DFT results

crystal	case	functional	remark	ferroelectric switching barrier [meV per formula unit]
wurtzite Al0.67Sc0.33N with Be on 2.08% of the cation sites and O on 2.08% of the anion sites	stress-free, one quasi-random Al31Sc16BeN47O cell, lowest unconstrained path found for polarization reversal in 48 formula units	r2SCAN+rVV10	not checked against measurements	63.9
wurtzite-structure ZnO with 50% of its cation sites occupied by Mg	(0001)-oriented film at -3% biaxial strain, single Zn₂₄Mg₂₄O₄₈ special quasirandom structure, lowest unconstrained polarization-switching path found for 48 formula units	LDA	not checked against measurements	67.4